Computed values

crystal  system  functional  remark  mixing enthalpy ΔH$_{mix}$ with respect to Sb$_{3}$GaSe$_{4}$Te$_{2}$ and Sb$_{3}$GaS$_{4}$Te$_{2}$ in the same 2D structure [meV/atom]
Sb$_{3}$GaSeS$_{3}$Te$_{2}$  ultrathin sheet  BLYP  doubtful: it includes the strain energy of another functional's geometry  7.365
Sb$_{3}$GaSe$_{3}$STe$_{2}$  ultrathin sheet  DFT (LDA)  doubtful: it includes the strain energy of another functional's geometry  -6.529